r2SCAN run on ZrO₂(010) surface in Pnma, 8.0 Å slab finished: ionization energy = 7.57 eV
r2SCAN run on Hf₄C₃N in Pm3̄m, Ta on the Hf site (next to 6 C), 1 of 16 replaced (remark: doubtful) finished: substitution energy = 0.70 eV
PET-OMat-S (machine-learned potential) run on InGa₂PAs₂ in P3m1 finished: atomic volume = 24.7 Å³/atom
PBEsol run on Zn₅SSe₃Te(010) surface in Imm2, 4.0 Å slab finished: average nearest-neighbor distance = 2.354 Å, film thickness (nucleus to nucleus) = 3.420 Å, separation of the closest pair of atoms = 2.229 Å
EAM (force field) run on FeCo₂Pd₂ in C2/m finished: lowest q = 0 optical phonon frequency ν_opt (minus sign if imaginary) = 103.5 cm-1
vdW-DF-cx run on ordered In₀.₇₅Ga₀.₂₅Sb(010) surface in Cm, 9.2 Å slab finished: ionization energy = 4.52 eV
PBEsol run on MgZn₂O₃ in P3m1, neutral O vacancy defect (site 2 of 6), periodic cell with 36 atoms finished: mean radial displacement of the defect's first coordination shell (positive outward) = -0.227 Å, maximum change in position of a host atom = 0.318 Å
HSE06@PBE run on ordered Sn₀.₂₅Si₀.₂₅Ge₀.₅(110) surface in I4̄2d, d_slab = 8.2 Å, hydrogen termination finished: calculated min. direct gap = 1.726 eV
PET-MAD-S 1.6 (machine-learned potential) run on RhCu₂(001) surface in I4/mmm, 16.4 Å slab finished: surface energy γ = 1.82 J m⁻²
PET-OMat-S (machine-learned potential) run on Ba₂SrSi₆ in P3̄m1 finished: bulk modulus B0 = 52 GPa
HSE06@PBE run on ordered ZnS₀.₅Se₀.₅(112̄0) surface in R3m, 5.9 Å slab finished: ionization energy = 6.60 eV
PBE run on NaInO2 in R-3m, (10-10) surface, 3.8 Å film finished: surface energy γ = 1.77 J m⁻²